DFT results

- reaction Rh(acac)(cod)* → Rh(CH3C(O)CHC(CH2)O)(cod)* + H* on Rh(111) precovered with 15.9 Zn per nm², 1.57 nm² cell, acac: acetylacetonate, cod: 1,5-cyclooctadiene: r2SCAN+rVV10//rev-vdW-DF2 (remark: the same calculation in rev-vdW-DF2 missed its lab check on clean surfaces' barriers; the slab's lower magnetic state isn't used; it binds differently on the clean surface) energy of the transition state less that on the clean surface, both relative to the gas 3.11 eV
- the reaction Mo(PF3)6* → Mo(PF3)5* + PF3* on Mo(110) precovered with 6.8 NH per nm², 1.75 nm² cell: rev-vdW-DF2 (remark: this method missed its lab check on clean surfaces' barriers; only an estimate, as no saddle converged; the clean surface's value is doubtful) energy of the transition state less that on the clean surface, both relative to the gas -0.04 eV
- the reaction (CH3)2NNH2* → CH3N(CH2)NH2* + H* on Ru(0001) precovered with 1.3 dmbd per nm², 1.59 nm² cell, dmbd: 2,3-dimethylbutadiene: rev-vdW-DF2 (remark: this method missed its lab check on clean surfaces' barriers; the clean surface's cell may differ in width) energy of the transition state less that on the clean surface, both relative to the gas 0.41 eV